First-principles data

compound	space group	system	theory	remark	result
beta-Si3N4	P63/m	Mn on Si's site, in its lowest form at each charge	DD-r2SCAN	not checked against measurements	relaxation volume (charge -2, Fermi level at the valence band top) 11.9 Å³; relaxation volume (charge -2, Fermi level at the conduction band bottom) 7.4 Å³
GaP	-	point defect Si_Ga, global-minimum configuration found for each charge state	DFT-r2SCAN	not checked against measurements	relaxation volume (charge +1, Fermi level at the valence band top) -2.6 Å³; relaxation volume (charge +1, Fermi level at the conduction band bottom) -5.6 Å³; slope of the formation energy with tensile biaxial strain in the (001) plane (charge +1, Fermi level at the valence band top) 16 meV/%; slope of the formation energy with tensile strain under uniaxial stress along [110] (charge +1, Fermi level at the valence band top) 8 meV/%
GaN	-	(O_N–Va_Ga) defect complex, global-minimum configuration found for each charge state	DFT-r2SCAN	the spin is unsure; not checked against measurements	relaxation volume (charge 0) 1.4 Å³; slope of the formation energy with tensile biaxial strain in the (001) plane (charge 0) -51 meV/%; slope of the formation energy with tensile strain under uniaxial stress along [100] (charge 0, minimum over orientations) -32 meV/%; slope of the formation energy with tensile strain under uniaxial stress along [100] (charge 0, maximum over orientations) 13 meV/%
AlZr	Cmcm, no. 63	point defect C_i	DFT-r2SCAN	-	relaxation volume (192-site supercell) 2.8 Å³; distance from the defect atom to the nearest Al atom 2.09 Å
β-Ga2O3	C2/m, no. 12	point defect Os_Ga, global-minimum configuration found for each charge state	DD-r2SCAN	not checked against measurements	relaxation volume (charge 0) 4.7 Å³
3C-CSi	F-43m, no. 216	point defect Mg_i, lowest-energy structure on the migration pathway	DFT-r2SCAN	not checked against measurements	relaxation volume (charge +2, Fermi level at the valence band top) 13.6 Å³; relaxation volume (charge +2, Fermi level at the conduction band bottom) 12.7 Å³
Al3Sc	Pm-3m, no. 221	point defect Zn_Al	DFT-r2SCAN	-	relaxation volume (216-site supercell) -1.3 Å³; distance from the defect atom to the nearest Al atom 2.87 Å; Bader charge of the Zn defect atom -0.77 e
Al3Cu2	P-3m1, no. 164	point defect Al_i	DFT-r2SCAN	-	relaxation volume (180-site supercell) 12.3 Å³; distance from the defect atom to the nearest Al atom 2.64 Å; Bader charge of the Al defect atom 0.02 e